DFT results

FeCo2B in Pnma, (110) surface | RPBE (remark: on (110), S next to Co and Fe, H to Fe) | RPBE energy barrier for H2S dissociation from the molecularly adsorbed state 0.15 eV | DFT-RPBE transition state energy for dissociative chemisorption of H2S -0.30 eV